formula & space group & case & theory & remark & defect formation energy [eV] \\
\hline
CaRu2Zn2B & P4/mmm & v_Ru^× defect, 24-atom cell, μi = μi(pure element) & HSE06 & doubtful: it includes the strain energy of another functional's geometry & 2.2 \\